At the r2SCAN level, CdTe in F-43m, no. 216 (under [111] uniaxial compressive stress) shows a d(Cd–Te) of the most stretched bond at compressive strain ε_c = 10% of 2.827 Å, a d(Cd–Te) of the most stretched bond at compressive strain ε_c = 12% of 2.828 Å, a d(Cd–Te) of the most stretched bond at compressive strain ε_c = 14% of 2.831 Å, a d(Cd–Te) of the most stretched bond at compressive strain ε_c = 16% of 2.835 Å, a d(Cd–Te) of the most stretched bond at compressive strain ε_c = 18% of 2.840 Å and a d(Cd–Te) of the most stretched bond at compressive strain ε_c = 20% of 2.847 Å.